Simulation summary

formula; case; theory; remark; charge-state +1 relaxation volume, Fermi level pinned to the valence band edge [Å³]; relaxation volume of the defect with charge +1, electron chemical potential at the CBM [Å³]; biaxial strain coefficient of the defect formation energy ((001) plane, tensile positive), lowest value over all orientations, charge state +1, Fermi energy at the valence-band edge [meV/%]; largest (most positive) strain derivative of the formation energy among defect orientations, (001) biaxial tension, charge state +1, Fermi level at the valence band maximum [meV/%]; strain derivative of the defect formation energy for uniaxial stress along [110] (tensile strain positive), charge state +1, EF at the VBM, minimum over defect orientations [meV/%]; maximum strain derivative of the defect formation energy over orientations, uniaxial tension along [110], charge state +1, Fermi level at the VBM [meV/%]
C-type yttrium sesquioxide; Al-Ge pair (AlY–GeY), global-minimum configuration found for each charge state; HSE06; not checked against measurements; -23.0; -18.4; 162; 311; 29; 177